Calculated properties

Calculations on an antiparallel bilayer of InSe in AbbA BaaB stacking (sites labeled bottom to top, uppercase for anions and lowercase for cations) with optB86b-vdW (remark: not checked against measurements) yield an interlayer shear mode of rigid layers of 11.8 cm-1 and an interlayer breathing mode of rigid layers of 24.0 cm-1.
Calculations on untwisted (0°) bilayer PtS₂ in the AbC BcA registry (sites labeled bottom to top, uppercase for anions and lowercase for cations) with optB86b-vdW (remark: not checked against measurements) yield an interlayer shear mode of rigid layers of 13.9 cm-1 and an interlayer breathing mode of rigid layers of 30.3 cm-1.